DFT results

Compound & Case & Method & Remark & Result \\
\hline
α-cristobalite SiO2(101) with 4.9 single silanols per nm² & band of the antisymmetric Si-C stretch of CH3 bonded to Si (mixed with the rock of CH3 bonded to Si; one mode per cell) at the reacting site before the step O-SiMe3* + InMe3 → O-InMe2* + SiMe4 (earlier: SiMe3(NMe2) binds at O-H and loses NMe2 as HNMe2), 1.6 nm² cell & GGA-PBEsol & - & mean length of the stretching bonds 1.865 Å \\
(001) face of silicon (2×1 structure, rest of the surface covered with H) & band of the Ge-H stretch of GeH bonded to three Si (one mode per cell) at the reacting site after the step H2O(g) → OH* + H* (at the two atoms of one dimer (bare Si and bare Ge)), in-plane cell area of 2.4 nm² & GGA-PBEsol & the product may have lower forms & mean length of the stretching bonds 1.545 Å \\
β-Si3N4(0001) with 6.0 NH2/nm² and 6.0 NH/nm² & band of the C-C stretch of CH bonded to two C and Ru (mixed with the skeletal bend at CH bonded to two C and Ru; C-C stretch of CH2 bonded to two C; the lower in wavenumber of 2 such; one mode per cell) at the reacting site after the step Ru(chd)(CO)3 → Ru(chd)(CO)2* + CO (chd = 1,3-cyclohexadiene), in-plane cell area of 1.5 nm² & rev-vdW-DF2 & the product may have lower forms & mean length of the stretching bonds 1.432 Å \\
amorphous InGaZnO4 slab bearing 6.9 OH per square nanometer of surface & band of the O-H stretch of OH bonded to Ga (one mode per cell) at the reacting site before the step O-SnMe3* + H2O → O-SnMe2(OH)* + CH4 (earlier: SnMe4 binds at O-H and loses Me as CH4), in-plane cell area of 1.2 nm² & GGA-PBEsol & one small patch, and a learned potential made the glass & mean length of the stretching bonds 0.971 Å \\
hydroxyl-terminated monoclinic HfO2(-111) with 2.3 terminal and 2.3 bridged OH per nm² & band of the Zr-O stretch of OH bonded to Hf and Zr (mixed with the bend of OH bonded to Hf and Zr; one mode per cell) at the reacting site after the step O-H* + ZrCl4 → O-ZrCl3* + HCl, in-plane cell area of 1.3 nm² & r2SCAN+rVV10 & the product may have lower forms & mean length of the stretching bonds 2.071 Å; Cartesian force constant between the bond's two atoms (along the bond) 10.0 eV/Å² \\
(2×2)-O/Ru(0001), 0.25 ML in hcp hollow sites & band of the C-C stretch of CH bonded to two C and two Ru (mixed with the bend of CH bonded to two C and two Ru; C-C stretch of CH bonded to two C and Ru; one mode per cell) at the reacting site after the step RuCp2 → C10H9Ru* + H* (RuCp2 dissociates at a C-H bond of a ring), in-plane cell area of 1.0 nm² & rev-vdW-DF2 & the product may have lower forms & mean length of the stretching bonds 1.480 Å \\